First-principles data

sapphire (aluminium oxide), cobalt substituting for aluminum (Co_Al), charge -2, spin 1, about C3 symmetry, nucleus: Co with 6 O at 2.04 to 2.18 Å, part of the defect and with the most spin | PBEsol on HSE06 geometries (remark: not checked against measurements) | e²Qq/h (⁵⁹Co): 2.71 MHz